Computed values

At the r2SCAN+rVV10 with HSE06 band edges level, F incorporated on the Se sublattice (FSe) in CdAlAsSe [No. 160] shows an emission width at 300 K (hole capture at charge -1) of 0.32 eV.